First-principles data

hydroxylated m-HfO2(-111) with terminal and bridging OH coverages of 2.3 and 2.3 nm⁻², surface Hf atom (bonded to 6 O and H; 1.6 Å below the adsorbate-free surface's top heavy atom; one of 2 alike) beside intact adsorbed SiH4, at a coverage of 0.76/nm² | r2SCAN+rVV10 | shortest Hf–O bond length 2.00 angstrom | largest bond length d(Hf–O) 2.30 angstrom | Hf-H bond distance 2.05 angstrom